Simulation summary

## fourth intermediate in the aqueous cleavage of the Si-N bond of Si(NH2)2(OH)-NHSiH3 (a cluster model of silicon nitride) by water, 3 further explicit waters, in pure water, associative path; at this point: adduct
B3LYP-D4/C-PCM results
distance between the central Si and the leaving N: 2.057 Å

## fourth transition state in the aqueous cleavage of the Si-N bond of Si(NH2)2(OH)-N(SiH3)2 (a cluster model of silicon nitride) by HF2⁻, 3 further explicit waters, etchant at 1 mol/L, associative path; at this point: Si-N breaks
B3LYP-D4/C-PCM results
distance between the central Si and the leaving N: 2.390 Å
magnitude of the imaginary vibrational frequency: 188 cm⁻¹

## the second transition state in the aqueous cleavage of the Si-N bond of Si(OH)2F-NHSiH3 (a cluster model of silicon nitride) by H3PO4, 3 further explicit waters, etchant at 1 mol/L, associative path; at this point: H transfer
B3LYP-D4/C-PCM results
distance between the central Si and the leaving N: 1.783 Å
magnitude of the imaginary vibrational frequency: 507 cm⁻¹

## third intermediate in the aqueous cleavage of the Si-N bond of SiF3-NHSiH3 (a cluster model of silicon nitride) by NH2OH (by its O), 3 further explicit waters, etchant at 1 mol/L, associative path; at this point: adduct
B3LYP-D4/C-PCM results
distance between the central Si and the leaving N: 1.786 Å

## second transition state in the aqueous cleavage of the Si-N bond of SiCl(OH)2-NHSiH3 (a cluster model of nitride with leftover Cl) by OH⁻, 3 further explicit waters, etchant at 1 mol/L, associative path; at this point: Si-N breaks and 2 H transfers
B3LYP-D4/C-PCM results
distance between the central Si and the leaving N: 1.935 Å
magnitude of the imaginary vibrational frequency: 719 cm⁻¹

## seventh transition state in the aqueous cleavage of the Si-N bond of Si(NH2)3-N(CH3)SiH3 (a cluster model of SiCN) by water (helped by H3PO4), 3 further explicit waters, etchant at 1 mol/L, associative path; at this point: H transfer
B3LYP-D4/C-PCM results
distance between the central Si and the leaving N: 1.726 Å
magnitude of the imaginary vibrational frequency: 958 cm⁻¹

## the first transition state in the aqueous cleavage of the Si-N bond of Si(NH2)2F-NHSiH3 (a cluster model of silicon nitride) by HF with H3O⁺, 3 further explicit waters, etchant at 1 mol/L, its parts already together, associative path; at this point: Si-F forms and 3 H transfers
B3LYP-D4/C-PCM results
distance between the central Si and the leaving N: 1.688 Å
magnitude of the imaginary vibrational frequency: 116 cm⁻¹
length of the partially formed Si-F bond: 2.480 Å
∠(incoming group···central atom–leaving group): 79 °

## the transition state of the gas-phase reaction Mo(N(CH3)2)4 + cyclo[CH2SiH2CH2SiH2] → Mo(CH2SiH2CH2SiH2N(CH3)2)(N(CH3)2)3, singlet path; second reactant: a molecular model of a carbosilane ring of two Si; surface modeled: a low-k organosilicate
ωB97X-D3(BJ) results
remark: another of the model's groups binds in the highest saddle, which may lie too low
r_Si–N (forming bond): 1.91 Å
Mayer bond index for the forming Si-N bond: 0.69

## the second intermediate in the aqueous cleavage of the Si-N bond of Si(NH2)2F-NH2 (a cluster model of silicon nitride) by HF with H3O⁺, 3 further explicit waters, etchant at 1 mol/L, its parts already together, associative path; at this point: adduct
B3LYP-D4/C-PCM results
distance between the central Si and the leaving N: 1.909 Å

## transition state 2 of the aqueous-phase Si(CH3)3-NHSiH3 + HF reaction (Si–N scission, cluster model of SiCN), 3 further explicit waters, etchant at 1 mol/L, associative path; at this point: Si-N breaks
B3LYP-D4/C-PCM results
distance between the central Si and the leaving N: 2.411 Å
magnitude of the imaginary vibrational frequency: 48 cm⁻¹

## sixth transition state in the aqueous cleavage of the Si-N bond of Si(NH2)F2-NHSiH3 (a cluster model of silicon nitride) by water (helped by H3PO4), 3 further explicit waters, etchant at 1 mol/L, associative path; at this point: Si-O forms
B3LYP-D4/C-PCM results
distance between the central Si and the leaving N: 1.903 Å
magnitude of the imaginary vibrational frequency: 87 cm⁻¹
length of the partially formed Si-O bond: 2.865 Å
∠(incoming group···central atom–leaving group): 89 °

## second transition state in the aqueous cleavage of the Si-N bond of SiF3-NHSiH3 (a cluster model of silicon nitride) by water (helped by NH4⁺), 3 further explicit waters, etchant at 1 mol/L, associative path; at this point: H transfer
B3LYP-D4/C-PCM results
distance between the central Si and the leaving N: 1.737 Å
magnitude of the imaginary vibrational frequency: 411 cm⁻¹